DFT results

Crystal & Symmetry & Method & Remark & Alloy formation enthalpy from the I4/mcm parent compounds RuSn$_{2}$ and RhSn$_{2}$ [meV per atom] \\
\hline
Ru-Rh-Sn compound RuRh$_{3}$Sn$_{8}$ & No. 89 & DFT-PBEsol & doubtful & -3.476 \\